Relaxed structures from a DFT study of interstitial O near the interface of Al2O3 on Al0.25Ga0.75N(0001)

They can include metastable forms and reference structures, such as a clean host or a free molecule. Learned potentials proposed many of the starting structures, and made any amorphous part.

A periodic cell (Al71Ga56H4N75O80, charge +1, net moment 1 μB), relaxed in r2SCAN:
286
Lattice="11.4785 0 0 -0.4415 11.47 0 -0.3357 -0.4538 23.5157" pbc="T T T"
N 3.506 0.892 0.017
N 8.73 2.406 0.135
N 2.535 4.014 0.102
N 10.954 4.801 0.106
N 7.852 5.508 0.058
N 0.802 10.089 0.051
N 0.351 1.683 0.174
N 4.717 6.295 0.201
N 6.928 8.595 0.182
N 3.957 9.328 0.243
N 6.568 0.152 0.264
N 1.741 7.086 0.279
N 10.046 7.849 0.324
N 9.129 10.921 0.322
Al 5.236 1.473 0.628
Ga 2.17 2.199 0.658
Ga 10.478 3.015 0.733
Ga 7.364 3.734 0.66
Ga 4.328 4.468 0.745
Ga 2.565 10.605 0.711
Ga 1.223 5.259 0.793
Ga 9.577 6.006 0.798
Ga 6.545 6.768 0.772
Al 3.493 7.576 0.839
Ga 0.357 8.353 0.844
Al 5.673 9.84 0.843
Ga 10.965 11.34 0.796
Al 8.302 0.723 0.857
Ga 8.672 9.095 0.892
N 5.267 1.423 2.55
N 8.267 0.687 2.739
N 2.147 2.176 2.655
N 10.524 2.973 2.694
N 7.419 3.744 2.665
N 4.314 4.488 2.718
N 6.52 6.804 2.733
N 3.398 7.568 2.735
N 5.656 9.902 2.739
N 2.551 10.667 2.695
N 10.96 11.372 2.749
N 1.245 5.302 2.757
N 9.619 6.017 2.757
N 0.395 8.308 2.79
N 8.722 9.093 2.814
Al 3.518 0.959 3.008
Al 6.535 0.19 3.301
Ga 0.366 1.698 3.338
Ga 8.74 2.483 3.333
Ga 5.666 3.213 3.277
Ga 2.549 3.968 3.324
Ga 7.838 5.515 3.344
Ga 4.751 6.285 3.341
Ga 3.867 9.375 3.339
Ga 10.95 4.749 3.371
Al 1.681 7.045 3.367
Ga 10.066 7.808 3.372
Ga 6.948 8.584 3.398
Ga 0.808 10.112 3.393
Ga 9.172 10.89 3.381
N 3.893 1.077 4.858
N 6.591 0.162 5.215
N 5.694 3.281 5.25
N 0.226 1.724 5.31
N 8.756 2.483 5.301
N 2.533 3.95 5.297
N 10.92 4.704 5.342
N 7.812 5.568 5.303
N 4.782 6.308 5.306
N 1.657 7.03 5.273
N 10.002 7.822 5.327
N 3.81 9.408 5.308
N 0.756 10.054 5.349
N 9.177 10.823 5.34
N 6.965 8.567 5.354
O 2.831 0.724 5.647
Ga 8.33 0.672 5.927
Ga 5.433 1.513 5.928
Ga 7.44 3.779 5.919
Ga 4.317 4.499 5.895
Ga 9.594 6.025 5.925
Al 6.519 6.81 5.908
Ga 3.426 7.561 5.921
Ga 0.292 8.273 5.948
Al 8.715 9.078 5.93
Ga 5.623 9.877 5.921
Ga 11.368 -0.102 5.976
Al 10.441 2.972 5.952
Ga 1.207 5.271 5.955
Ga 1.832 2.362 6.092
Al 2.421 10.404 6.059
N 5.144 1.439 7.826
N 4.254 4.485 7.834
N 6.521 6.802 7.797
N 8.74 9.091 7.828
N -0.07 -0.057 7.935
N 8.274 0.702 7.886
N 10.478 2.9 7.865
N 7.425 3.697 7.872
N 1.241 5.22 7.93
N 9.604 6.002 7.868
N 3.422 7.612 7.872
N 0.325 8.297 7.897
N 5.567 9.872 7.867
N 2.533 10.549 7.902
N 2.01 2.247 7.994
Ga 4.752 6.291 8.425
Ga 6.951 8.612 8.449
Ga 6.493 0.179 8.516
Ga 3.371 0.905 8.498
Al 8.73 2.444 8.479
Ga 5.616 3.239 8.455
Al 2.564 3.987 8.525
Ga 10.892 4.715 8.522
Ga 7.827 5.522 8.482
Ga 1.666 7.047 8.525
Ga 10.035 7.78 8.525
Al 3.856 9.35 8.515
Ga 9.176 10.873 8.517
Al 0.283 1.677 8.599
Ga 0.76 10.067 8.593
N 4.758 6.272 10.341
N 8.765 2.459 10.36
N 5.593 3.264 10.381
N 2.647 3.982 10.418
N 7.8 5.531 10.427
N 6.927 8.693 10.381
N 3.85 9.402 10.395
N 6.444 0.201 10.467
N 3.354 0.885 10.469
N 0.282 1.673 10.527
N 10.866 4.69 10.49
N 1.683 7.025 10.493
N 10.048 7.751 10.467
N 0.828 10.035 10.536
N 9.199 10.877 10.459
Ga 7.396 3.71 10.931
Ga 1.223 5.199 10.914
Ga 5.107 1.509 11.04
Al 4.379 4.559 11.008
Ga 6.493 6.86 10.975
Ga 3.485 7.587 10.999
Ga 8.734 9.1 11.02
Al 5.589 9.901 11.011
Ga 8.264 0.678 11.082
Ga 2.073 2.224 11.084
Al 10.442 2.928 11.073
Al 2.542 10.593 11.124
Ga -0.082 -0.191 11.223
Ga 9.528 6.003 11.192
Ga 0.324 8.245 11.172
H 8.281 0.664 12.615
O 1.164 4.991 12.736
O 6.596 7.343 12.736
O 5.337 9.908 12.746
O 7.333 3.359 12.758
O 4.751 4.765 12.758
O 3.872 7.471 12.794
O 9.065 8.955 12.836
O 4.724 2.025 12.852
O 10.398 2.978 12.889
O 2.587 10.788 12.913
O 1.863 2.422 12.997
O 9 6.101 13.019
O -0.257 10.725 13.014
O 0.231 7.869 13.063
Al 5.69 3.384 13.639
Al 8.154 7.641 13.573
Al 0.506 3.569 13.688
Al 5.321 8.291 13.714
Al 8.752 2.85 13.771
Al 3.993 6.026 13.82
Al 0.84 6.372 13.805
Al 4.163 10.739 13.846
Al 3.311 2.17 13.999
Al 10.569 9.183 13.974
Al 1.14 11.155 14.201
O 8.692 1.274 14.629
O -0.362 5.34 14.605
O 2.41 6.167 14.668
O 5.549 0.405 14.823
O 4.146 3.545 14.845
Al 9.338 5.699 14.809
O 6.966 8.56 14.767
O 5.105 6.772 14.932
O 4.238 9.306 14.874
O 3.102 0.687 15.002
O 9.611 7.599 14.992
O 0.444 0.802 15.074
O 6.694 2.912 15.09
O 9.032 3.949 15.071
O 0.753 9.645 15.128
O 9.475 10.19 15.136
Al 10.17 0.444 15.271
Al 7.049 1.084 15.447
O 0.873 3.354 15.414
O 7.53 5.853 15.525
Al 7.999 9.547 15.86
Al 6.515 7.232 16.023
Al 7.501 4.14 16.191
Al -0.109 4.744 16.342
Al 4.516 0.76 16.362
Al 2.359 6.357 16.436
O 7.265 11.015 16.425
Al 0.557 1.932 16.564
Al 4.351 3.87 16.59
Al 4.034 9.035 16.566
O 2.521 8.104 16.748
O 10.312 1.285 16.792
O 9.751 5.695 16.825
Al 0.997 9.117 16.781
O 0.738 6.154 16.88
Al 9.657 7.478 16.914
O 6.15 1.351 17.046
O 7.993 8.167 16.989
O 3.814 2.274 17.13
O 5.932 4.433 17.227
O 5.317 7.955 17.228
O 3.267 5.116 17.299
O 10.813 8.785 17.303
O 3.957 10.668 17.304
O -0.204 3.415 17.559
O 8.488 3.709 17.677
Al 7.159 0.303 17.946
O 1.518 1.335 18.006
Al 9.609 2.391 17.96
O 1.578 9.816 18.366
Al 9.083 5.255 18.56
O 8.485 1.117 18.663
Al 3.262 2.238 18.808
O 9.733 7.126 18.87
Al 5.074 7.588 18.947
Al 5.893 4.557 19.049
Al 10.277 9.209 18.977
Al 1.521 -0.08 19.103
O 5.902 10.712 19.097
O 2.107 3.597 19.226
Al 2.93 5.228 19.242
O 8.684 10.027 19.206
Al 4.089 10.576 19.215
O -0.629 10.924 19.184
Al 0.278 3.364 19.34
O 4.651 5.927 19.305
O 3.75 8.737 19.273
O 1.691 6.568 19.356
O 3.403 0.532 19.477
O 10.557 2.065 19.488
O 4.788 3.2 19.523
O 10.644 4.847 19.508
Al 1.953 8.37 19.521
Al 9.849 0.392 19.561
O 7.53 5.139 19.569
Al -0.173 6.58 19.692
Al 7.111 9.607 19.718
O 6.505 8.012 19.805
O 0.128 8.437 19.952
O 1.584 -0.341 21.022
O 6.713 1.992 21.203
O 0.542 3.522 21.222
O 3.044 5.052 21.172
O 3.99 10.536 21.193
O 9.297 0.527 21.29
O 2.052 8.589 21.346
O 3.405 2.208 21.426
Al 5.23 2.863 21.392
O 5.798 4.688 21.408
Al 3.187 0.382 21.524
O 8.931 3.773 21.465
Al 7.593 5.056 21.497
O 10.831 6.296 21.461
O 7.235 9.678 21.493
O 8.026 6.847 21.601
O 4.831 7.56 21.595
O 10.023 9.197 21.613
Al 0.472 9.515 21.611
Al 8.335 2.04 21.748
Al 2.24 3.564 21.727
Al 10.591 4.472 21.696
Al 6.631 7.993 21.746
Al 4.473 5.817 21.843
Al 3.678 8.921 21.887
Al 9.635 7.462 22.009
Al 8.751 10.394 22.017
H -0.013 1.198 22.668
H 6.293 -0.362 22.757
H 1.371 6.653 22.773
N 5.258 2.752 23.512

A periodic cell (Al71Ga56H4N75O80, charge +2, net moment 2 μB), relaxed in r2SCAN:
286
Lattice="11.4785 0 0 -0.4415 11.47 0 -0.3357 -0.4538 23.5157" pbc="T T T"
N 5.588 3.189 0.028
N 8.722 2.393 0.148
N 2.534 3.994 0.129
N 10.95 4.791 0.102
N 7.847 5.482 0.074
N 0.821 10.09 0.068
N 6.624 0.085 0.156
N 0.364 1.682 0.202
N 4.714 6.287 0.204
N 6.941 8.565 0.178
Al 5.271 1.393 0.341
N 1.741 7.076 0.275
N 10.052 7.833 0.322
N 3.955 9.334 0.255
N 9.143 10.902 0.315
Ga 2.191 2.178 0.704
Ga 10.472 3.011 0.73
Ga 7.35 3.712 0.67
Ga 2.58 10.63 0.742
Al 8.32 0.699 0.841
Ga 4.323 4.462 0.751
Ga 1.214 5.253 0.79
Ga 9.576 5.994 0.793
Ga 6.544 6.746 0.768
Al 3.487 7.576 0.832
Ga 0.361 8.347 0.836
Al 5.689 9.804 0.821
Ga 10.972 11.332 0.789
Ga 8.681 9.078 0.883
N 5.517 1.091 2.266
N 8.315 0.657 2.738
N 2.059 2.202 2.719
N 10.468 2.988 2.699
N 7.373 3.724 2.7
N 4.267 4.565 2.73
N 6.518 6.773 2.737
N 3.38 7.598 2.729
N 5.687 9.824 2.727
N 2.549 10.697 2.746
N 10.968 11.371 2.747
N 1.221 5.316 2.757
N 9.611 6.015 2.758
N 0.389 8.306 2.787
N 8.732 9.078 2.811
N 4.81 1.717 3.126
Al 6.707 -0.005 3.349
Ga 0.275 1.716 3.346
Ga 2.514 4.004 3.345
Ga 3.874 9.38 3.345
Ga 8.71 2.471 3.356
Ga 10.937 4.753 3.38
Ga 7.853 5.512 3.359
Ga 4.729 6.351 3.354
Al 1.673 7.053 3.372
Ga 10.072 7.798 3.379
Ga 6.98 8.524 3.404
Ga 0.79 10.089 3.393
Ga 9.215 10.859 3.389
Al 3.141 0.917 3.456
Ga 5.649 3.496 3.454
N 6.51 0.178 5.208
O 3.297 0.859 5.31
N 0.287 1.722 5.317
N 8.762 2.478 5.316
N 2.539 3.973 5.305
N 10.918 4.707 5.345
N 7.808 5.554 5.316
N 4.782 6.336 5.316
N 1.66 7.044 5.274
N 10.03 7.843 5.332
N 3.829 9.419 5.299
N 0.815 10.136 5.344
N 9.166 10.837 5.344
N 5.637 3.277 5.358
N 6.983 8.566 5.356
Ga 8.304 0.683 5.947
Ga 5.282 1.477 5.922
Ga 9.604 6.036 5.937
Al 6.524 6.812 5.927
Ga 3.416 7.595 5.933
Al 8.73 9.083 5.944
Ga 5.626 9.853 5.936
Ga 11.372 -0.087 5.988
Ga 1.967 2.297 6.035
Al 10.475 2.97 5.966
Ga 7.444 3.766 5.97
Ga 4.285 4.558 5.952
Ga 1.2 5.279 5.968
Ga 0.332 8.323 5.952
Al 2.514 10.575 5.979
N 5.143 1.451 7.828
N 6.527 6.813 7.807
N 8.747 9.102 7.833
N 2.558 10.619 7.839
N -0.067 -0.045 7.932
N 8.274 0.711 7.889
N 2.044 2.239 7.949
N 10.489 2.908 7.869
N 7.438 3.707 7.9
N 4.253 4.513 7.867
N 1.243 5.233 7.933
N 9.611 6.018 7.872
N 3.424 7.637 7.874
N 0.342 8.323 7.892
N 5.578 9.883 7.866
Ga 4.754 6.322 8.446
Ga 6.496 0.192 8.523
Ga 3.386 0.928 8.538
Al 8.743 2.45 8.495
Ga 5.62 3.253 8.463
Al 2.561 3.993 8.524
Ga 10.896 4.728 8.531
Ga 7.837 5.539 8.5
Ga 1.671 7.063 8.53
Ga 10.051 7.798 8.529
Ga 6.961 8.622 8.463
Al 3.852 9.383 8.497
Ga 9.184 10.882 8.527
Al 0.305 1.689 8.584
Ga 0.789 10.097 8.568
N 8.773 2.464 10.369
N 5.597 3.274 10.384
N 2.646 3.986 10.412
N 7.806 5.543 10.435
N 4.761 6.289 10.352
N 6.931 8.705 10.387
N 3.849 9.422 10.379
N 6.448 0.213 10.466
N 3.361 0.9 10.486
N 0.296 1.687 10.512
N 10.87 4.701 10.491
N 1.688 7.037 10.491
N 10.056 7.765 10.466
N 0.842 10.052 10.515
N 9.205 10.888 10.461
Ga 7.402 3.72 10.938
Ga 1.227 5.211 10.915
Al 4.38 4.57 11.008
Ga 6.497 6.87 10.986
Ga 3.487 7.606 11.001
Ga 8.74 9.111 11.026
Al 5.589 9.913 11.01
Ga 8.269 0.684 11.091
Ga 5.118 1.521 11.055
Ga 2.076 2.237 11.097
Al 10.452 2.936 11.073
Al 2.546 10.604 11.128
Ga -0.071 -0.18 11.213
Ga 9.536 6.016 11.198
Ga 0.332 8.262 11.169
H 8.275 0.661 12.622
O 1.169 5 12.735
O 6.599 7.352 12.742
O 5.332 9.915 12.743
O 7.337 3.364 12.761
O 4.753 4.774 12.756
O 3.871 7.483 12.794
O 9.068 8.96 12.839
O 4.729 2.031 12.857
O 10.405 2.983 12.888
O 2.586 10.79 12.912
O 1.866 2.431 13.003
O 9.004 6.107 13.017
O -0.25 10.729 13.003
O 0.234 7.877 13.056
Al 5.693 3.393 13.641
Al 8.157 7.647 13.579
Al 0.508 3.58 13.691
Al 5.321 8.3 13.716
Al 8.759 2.853 13.769
Al 3.993 6.035 13.818
Al 0.844 6.381 13.802
Al 4.161 10.747 13.848
Al 3.314 2.175 14.002
Al 10.574 9.189 13.971
Al 1.142 11.156 14.198
O 8.697 1.278 14.628
O -0.356 5.347 14.606
O 2.41 6.171 14.669
O 5.557 0.406 14.823
O 4.146 3.554 14.84
Al 9.342 5.702 14.803
O 6.967 8.567 14.771
O 5.105 6.778 14.932
O 4.237 9.312 14.874
O 3.11 0.683 14.995
O 9.611 7.599 14.993
O 0.446 0.802 15.075
O 6.696 2.916 15.093
O 9.038 3.953 15.07
O 0.753 9.645 15.123
O 9.479 10.191 15.135
Al 10.171 0.444 15.271
Al 7.055 1.089 15.448
O 0.871 3.358 15.418
O 7.535 5.858 15.521
Al 8.003 9.551 15.862
Al 6.515 7.235 16.021
Al 7.508 4.145 16.184
Al -0.11 4.744 16.345
Al 4.525 0.757 16.356
Al 2.359 6.353 16.437
O 7.273 11.02 16.428
Al 0.552 1.934 16.559
Al 4.353 3.874 16.581
Al 4.033 9.033 16.561
O 10.312 1.283 16.795
O 9.752 5.692 16.829
O 2.523 8.101 16.75
Al 0.997 9.111 16.774
O 0.741 6.147 16.894
Al 9.653 7.474 16.909
O 6.151 1.35 17.05
O 7.994 8.172 16.995
O 3.814 2.274 17.111
O 5.932 4.444 17.212
O 5.316 7.955 17.23
O 3.27 5.114 17.304
O 10.816 8.773 17.3
O 3.957 10.667 17.305
O -0.208 3.415 17.564
O 8.485 3.707 17.677
Al 7.158 0.3 17.948
O 1.525 1.339 18.002
Al 9.605 2.388 17.962
O 1.578 9.812 18.361
Al 9.081 5.251 18.561
O 8.48 1.116 18.673
Al 3.224 2.226 18.768
O 9.732 7.116 18.878
Al 5.067 7.583 18.944
Al 5.891 4.562 19.02
Al 10.279 9.201 18.968
Al 1.508 -0.09 19.087
O 5.903 10.703 19.099
O 2.101 3.593 19.223
Al 2.926 5.22 19.241
O 8.687 10.016 19.225
Al 4.087 10.572 19.205
O -0.638 10.921 19.158
Al 0.276 3.355 19.341
O 4.648 5.923 19.317
O 3.749 8.734 19.282
O 1.693 6.561 19.365
O 3.393 0.533 19.477
O 10.558 2.056 19.491
O 4.785 3.203 19.5
O 10.636 4.834 19.528
Al 1.951 8.366 19.519
Al 9.845 0.387 19.56
O 7.522 5.126 19.572
Al -0.17 6.574 19.692
Al 7.11 9.589 19.71
O 6.501 7.994 19.808
O 0.128 8.433 19.949
O 1.561 -0.349 21.006
O 6.688 1.972 21.23
O 0.544 3.504 21.23
O 3.04 5.036 21.182
O 3.98 10.54 21.192
O 9.29 0.518 21.295
Al 5.215 2.874 21.323
O 3.415 2.206 21.431
O 5.791 4.675 21.424
O 2.049 8.584 21.351
Al 3.158 0.377 21.474
O 8.921 3.753 21.47
Al 7.587 5.036 21.492
O 10.842 6.287 21.465
O 7.244 9.654 21.49
O 8.03 6.822 21.606
O 4.826 7.559 21.61
O 10.037 9.181 21.626
Al 0.475 9.505 21.613
Al 8.321 2.025 21.75
Al 2.237 3.551 21.744
Al 10.587 4.46 21.678
Al 6.635 7.97 21.736
Al 4.466 5.813 21.84
Al 3.673 8.925 21.887
Al 9.639 7.445 22.005
Al 8.761 10.376 22.004
H 0.017 1.209 22.695
H 6.014 10.942 22.673
H 1.367 6.642 22.769
N 3.158 0.428 23.493

A periodic cell (Al71Ga56H4N75O80, charge +1, net moment 1 μB), relaxed in r2SCAN:
286
Lattice="11.4785 0 0 -0.4415 11.47 0 -0.3357 -0.4538 23.5157" pbc="T T T"
N 8.717 2.399 0.147
N 2.539 3.981 0.131
N 10.952 4.792 0.116
N 7.844 5.5 0.07
N 0.797 10.087 0.065
N 6.57 0.145 0.216
N 0.352 1.68 0.216
N 4.712 6.285 0.214
N 6.916 8.597 0.202
Al 5.167 1.442 0.279
N 1.74 7.075 0.287
N 10.04 7.842 0.335
N 3.948 9.342 0.269
N 9.112 10.92 0.334
Ga 2.198 2.152 0.712
Ga 10.472 3.006 0.746
Ga 7.345 3.721 0.654
Ga 2.564 10.646 0.737
Ga 4.333 4.446 0.755
Ga 1.226 5.243 0.802
Ga 9.574 5.998 0.806
Ga 6.539 6.764 0.781
Al 3.49 7.577 0.847
Ga 0.356 8.349 0.849
Ga 10.954 11.332 0.805
Al 8.283 0.719 0.875
Ga 8.667 9.09 0.903
Al 5.666 9.854 0.863
N 4.668 1.303 2.027
N 2.107 2.168 2.738
N 10.5 2.971 2.711
N 7.409 3.734 2.68
N 4.333 4.466 2.736
N 6.523 6.794 2.746
N 3.404 7.561 2.742
N 2.529 10.647 2.747
N 8.26 0.675 2.767
N 1.25 5.296 2.765
N 9.623 6.01 2.767
N 0.391 8.293 2.798
N 8.724 9.084 2.826
N 5.67 9.916 2.765
N 10.95 11.363 2.758
Al 3.375 0.912 3.318
N 5.274 1.41 3.272
Ga 2.55 3.966 3.342
Ga 0.332 1.696 3.358
Ga 8.733 2.475 3.361
Ga 5.711 3.32 3.443
Ga 10.956 4.742 3.382
Ga 7.851 5.514 3.358
Ga 4.75 6.284 3.353
Al 1.686 7.04 3.376
Ga 10.071 7.799 3.385
Ga 6.955 8.568 3.411
Ga 3.872 9.368 3.351
Ga 0.792 10.092 3.4
Ga 9.184 10.876 3.398
Al 6.628 0.113 3.479
N 6.568 0.138 5.349
O 3.33 0.847 5.307
N 0.305 1.708 5.328
N 8.782 2.468 5.329
N 2.559 3.956 5.307
N 10.935 4.696 5.348
N 7.821 5.538 5.318
N 4.795 6.313 5.318
N 1.672 7.03 5.279
N 10.039 7.832 5.34
N 3.845 9.403 5.312
N 5.659 3.249 5.374
N 6.993 8.549 5.367
N 0.826 10.121 5.353
N 9.182 10.828 5.357
Ga 5.271 1.444 5.922
Ga 4.312 4.528 5.942
Ga 9.616 6.023 5.933
Al 6.537 6.795 5.923
Ga 3.431 7.579 5.927
Al 8.739 9.074 5.946
Ga 11.389 -0.1 5.986
Ga 8.334 0.673 5.988
Ga 2.014 2.252 6.006
Al 10.497 2.957 5.967
Ga 7.454 3.747 5.973
Ga 1.223 5.257 5.962
Ga 0.346 8.312 5.95
Ga 5.642 9.828 5.97
Al 2.531 10.579 5.963
N 5.152 1.436 7.847
N 6.54 6.798 7.809
N 8.758 9.091 7.84
N 2.572 10.605 7.837
N -0.053 -0.059 7.938
N 8.299 0.701 7.928
N 2.061 2.221 7.941
N 10.504 2.897 7.875
N 7.453 3.693 7.91
N 4.269 4.498 7.866
N 1.257 5.218 7.934
N 9.624 6.005 7.873
N 3.436 7.621 7.877
N 0.354 8.309 7.895
N 5.588 9.858 7.901
Ga 4.766 6.304 8.441
Ga 6.508 0.18 8.524
Ga 3.398 0.914 8.539
Al 8.761 2.443 8.506
Ga 5.632 3.235 8.46
Al 2.576 3.973 8.512
Ga 10.911 4.715 8.525
Ga 7.849 5.524 8.497
Ga 1.684 7.047 8.524
Ga 10.063 7.785 8.525
Ga 6.974 8.603 8.471
Al 3.859 9.368 8.5
Ga 9.202 10.869 8.535
Al 0.325 1.678 8.575
Ga 0.806 10.084 8.562
N 8.784 2.457 10.381
N 5.608 3.262 10.388
N 2.657 3.973 10.409
N 7.817 5.531 10.437
N 4.772 6.277 10.352
N 6.945 8.689 10.396
N 3.855 9.409 10.386
N 6.459 0.201 10.475
N 3.37 0.886 10.493
N 0.308 1.676 10.511
N 10.881 4.689 10.491
N 1.698 7.024 10.491
N 10.067 7.752 10.466
N 0.854 10.039 10.516
N 9.219 10.874 10.47
Ga 7.411 3.71 10.939
Ga 1.239 5.197 10.908
Al 4.389 4.558 11.003
Ga 6.508 6.856 10.986
Ga 3.497 7.592 10.997
Ga 8.752 9.097 11.026
Al 5.599 9.9 11.006
Ga 8.28 0.672 11.091
Ga 5.127 1.509 11.054
Ga 2.087 2.225 11.094
Al 10.465 2.925 11.073
Al 2.555 10.593 11.132
Ga -0.058 -0.191 11.209
Ga 9.547 6.004 11.194
Ga 0.343 8.25 11.164
H 8.29 0.649 12.622
O 1.174 4.989 12.731
O 6.606 7.332 12.746
O 5.345 9.901 12.742
O 7.34 3.358 12.765
O 4.756 4.764 12.755
O 3.88 7.472 12.794
O 9.075 8.948 12.84
O 4.732 2.026 12.86
O 10.412 2.973 12.89
O 2.596 10.783 12.92
O 1.871 2.424 13.002
O 9.011 6.095 13.016
O -0.241 10.721 13
O 0.241 7.868 13.056
Al 5.695 3.387 13.641
Al 8.165 7.634 13.579
Al 0.514 3.572 13.689
Al 5.33 8.286 13.714
Al 8.764 2.845 13.765
Al 3.999 6.023 13.816
Al 0.846 6.37 13.797
Al 4.175 10.731 13.843
Al 3.317 2.172 14.005
Al 10.581 9.184 13.967
Al 1.145 11.155 14.2
O 8.688 1.27 14.622
O -0.354 5.334 14.599
O 2.415 6.16 14.66
O 5.548 0.402 14.821
O 4.148 3.551 14.845
Al 9.345 5.69 14.801
O 6.971 8.557 14.767
O 5.108 6.766 14.933
O 4.249 9.301 14.872
O 3.098 0.691 15.006
O 9.613 7.588 14.989
O 0.439 0.799 15.065
O 6.69 2.912 15.097
O 9.036 3.942 15.069
O 0.75 9.64 15.118
O 9.478 10.187 15.13
Al 10.166 0.441 15.265
Al 7.048 1.085 15.446
O 0.878 3.355 15.416
O 7.538 5.852 15.519
Al 8.002 9.545 15.858
Al 6.518 7.228 16.022
Al 7.505 4.14 16.187
Al -0.105 4.742 16.342
Al 4.514 0.758 16.359
Al 2.365 6.349 16.426
O 7.267 11.012 16.422
Al 0.549 1.933 16.552
Al 4.356 3.872 16.59
Al 4.035 9.029 16.561
O 2.526 8.096 16.729
O 10.304 1.295 16.777
O 9.756 5.685 16.822
Al 0.993 9.092 16.764
O 0.743 6.154 16.873
Al 9.653 7.464 16.901
O 6.148 1.344 17.046
O 7.995 8.164 16.988
O 3.816 2.275 17.126
O 5.935 4.448 17.219
O 5.322 7.955 17.227
O 3.268 5.115 17.298
O 10.81 8.762 17.288
O 3.953 10.663 17.297
O -0.21 3.415 17.559
O 8.484 3.705 17.677
Al 7.156 0.295 17.943
O 1.514 1.335 17.983
Al 9.607 2.387 17.958
O 1.565 9.798 18.343
Al 9.083 5.251 18.558
O 8.482 1.109 18.658
Al 3.24 2.239 18.795
O 9.727 7.118 18.866
Al 5.062 7.59 18.943
Al 1.483 -0.099 19.049
Al 5.892 4.579 19.037
Al 10.259 9.195 18.954
O 5.893 10.707 19.094
O -0.666 10.92 19.092
O 2.094 3.601 19.208
Al 2.92 5.226 19.243
O 8.669 10.007 19.233
Al 4.078 10.565 19.202
Al 0.272 3.364 19.341
O 4.639 5.932 19.304
O 3.732 8.729 19.256
O 1.678 6.566 19.364
O 3.382 0.524 19.453
O 10.556 2.057 19.488
O 4.789 3.216 19.498
O 10.639 4.843 19.515
Al 1.938 8.37 19.524
Al 9.839 0.384 19.558
O 7.532 5.145 19.566
Al -0.184 6.579 19.7
Al 7.092 9.604 19.733
O 6.482 8.011 19.823
O 0.109 8.439 19.951
O 1.521 -0.368 20.941
O 6.705 1.994 21.191
O 0.543 3.52 21.228
O 3.039 5.039 21.181
O 3.964 10.53 21.16
O 9.289 0.523 21.292
Al 5.224 2.888 21.335
Al 3.113 0.368 21.421
O 3.395 2.211 21.372
O 5.796 4.708 21.391
O 2.038 8.589 21.352
O 8.923 3.77 21.473
Al 7.588 5.059 21.494
O 10.817 6.293 21.468
O 7.217 9.681 21.509
O 8.012 6.851 21.614
O 4.808 7.566 21.617
O 10.012 9.194 21.632
Al 0.455 9.508 21.614
Al 10.587 4.466 21.703
Al 8.324 2.036 21.751
Al 2.237 3.55 21.75
Al 6.611 7.992 21.762
Al 4.461 5.818 21.853
Al 3.658 8.935 21.906
Al 9.623 7.459 22.021
Al 8.741 10.392 22.026
H 0.016 1.203 22.709
H 5.963 11.015 22.729
H 1.37 6.644 22.781
N 3.071 0.403 23.342
N 5.253 2.77 23.439
